(221)-oriented tetragonal Ta$_{2}$MoIr surface in P4$_{2}$/mmc by r2SCAN -> surface energy per unit area 2.97 J/m2
tetragonal dimolybdenum pentoxide (Mo$_{2}$O$_{5}$) in I-4, (130)-oriented surface by r²SCAN+U -> surface energy per unit area 0.71 J/m2